a-InGaZnO4 cooled at a rate of 270 × 10¹² K/s, O atom (bonded to 1 In, 1 Ga and 1 Zn; 3.34 Å from the defect) at an O vacancy (charge 0; the missing O was bonded to 2 In and 1 Ga; nearest metals Ga at 1.7 Å, In at 2.0 Å, In at 2.5 Å, Zn at 2.9 Å and In at 3.0 Å) by HSE06 on r²SCAN geometries (remark: such values missed their lab check; a learned potential made the glass) => quadrupole coupling C_Q of ¹⁷O 4.40 MHz